Simulation summary

Ga2Al4PAs5 [Cm] by GFN1-xTB (tight binding) -> elastic Debye temperature 324.9 K
Sr3Zr3In2N2 (strontium zirconium indium nitride) [P-4m2] by DFT (PBEsol) -> energy of formation -0.61 eV/atom
La6PbSn [P4/mmm] by DFT (PBEsol) (remark: doubtful: it includes the strain energy of another functional's geometry) -> energy of formation -0.46 eV/atom
SrCd3F8 (strontium cadmium fluoride) [Pm-3m], at a pressure of 6 GPa by PW91 -> volume 13.6 Å³/atom